Computed values

| Compound | Symmetry | System | Functional | Result |
|---|---|---|---|---|
| Li3Ag (1 1 0) surface | Fm-3m, cubic | 11.3 Å film | DFT (r2SCAN) | work function 3.26 eV |
| FeNiB | Ima2, orthorhombic | - | DFT (PBEsol) | lattice parameter a 4.188 angstrom; lattice constant b 4.986 angstrom; length of lattice vector c 4.955 angstrom; density ρ 8.047 g/cm^3; average nearest-neighbor distance 2.112 angstrom; smallest interatomic separation 2.094 angstrom |
| SnGeSi4 (0 1 0) surface | Imm2, orthorhombic | 8.1 Å film, hydrogen-capped | DFT (LDA) | calculated Eg^dir 0.801 eV |
| HfSnS4 | P2/m, monoclinic | 2D sheet, 1 layer | PBE+D3(BJ) | IP 6.53 eV |